compound & system & method & remark & average initial-state O 1s core-level binding energy shift relative to the same atoms in the defect-free structure [eV] \\
\hline
amorphous In-Ga-Zn oxide (In:Ga:Zn = 2:1:2) & 12 O atoms (those within 4 Å of the defect) at an O vacancy (charge 0; the missing O was bonded to 2 In and 1 Zn; nearest metals In at 1.9 Å, Zn at 2.3 Å, Zn at 2.6 Å, In at 2.7 Å and Zn at 3.2 Å) & DFT (r2SCAN) & not checked against measurements; a learned potential made the glass; it may ionize in a larger cell & -0.15 \\